DFT results

- non-crystalline SiO2 with 4.1 surface OH groups per square nanometer, reaction OH* + Hhfac → hfac* + H2O (Hhfac = hexafluoroacetylacetone (enol)), 1.45 nm² slab cell, gas phase at 10 Pa: transition-state theory on optB88-vdW//r2SCAN+rVV10 (remark: not checked against measurements; one patch of a glass that a learned potential made; the slab has a lower form) Arrhenius activation energy of desorption of the gaseous product (250 °C) 0.25 eV, log10 of the rate constant of desorption of the gaseous product in s⁻¹ (250 °C) 12.4